First-principles data

Formula, Symmetry, System, Method, Remark, Result
AlCrO3, R-3, temperature: 300, HSE, without scattering by spins, lattice thermal conductivity in its best direction at 300 K by the Boltzmann equation in HSE06 34.11 W/(m K); mean lattice thermal conductivity with one isotope of each element at 300 K by the Boltzmann equation in HSE06 33.24 W/(m K); lattice thermal conductivity along a at 300 K by the Boltzmann equation in HSE06 32.46 W/(m K); lattice thermal conductivity along b at 300 K by the Boltzmann equation in HSE06 32.46 W/(m K); lattice thermal conductivity along c at 300 K by the Boltzmann equation in HSE06 34.11 W/(m K)
MnOsGe, C2/m, -, r²SCAN+DMFT at 600 K with a fixed double counting, -, resistivity's change with a tenth of the assumed scattering rate 6 %; paramagnet's power factor at 600 K by DMFT 0.0 μW/(cm K²); electrons' thermal conductivity at 600 K by DMFT 11.39 W/(m K)
SrLaMgTaO₆, "Pc, No. 7", -, "MPB, on r²SCAN with the gap of HSE06", -, shortest wavelength at which a waveguide's dispersion is anomalous 572 nm
Zr₈C₄N₃, "C2/m, No. 12", (201̄) face, r²SCAN, -, surface energy 1.72 J/m²
Ti₂ZnN, "P6₃/mmc, No. 194", -, G₀W₀@r²SCAN, -, lifetime of electrons at 2 eV by G0W0 4.5 fs; inelastic mean free path of electrons at 2 eV by G0W0 1.2 nm; inelastic mean free path of electrons at 5 eV by G0W0 0.4 nm; lifetime of holes at 2 eV by G0W0 3.2 fs; inelastic mean free path of holes at 2 eV by G0W0 0.8 nm
Th₅CoSb₃, "P6₃/mcm, No. 193", -, r²SCAN+rVV10, the magnetic order is undecided, magnetic moment 0.00 μB per atom
InSe₃, "P1, No. 1", -, r²SCAN, -, calculated Kane energy of the transition across the least direct gap 0.13 eV
CaPd₆Sn₄, "P6̄m2, No. 187", -, r²SCAN+rVV10, -, volume 19.0 Å³ per atom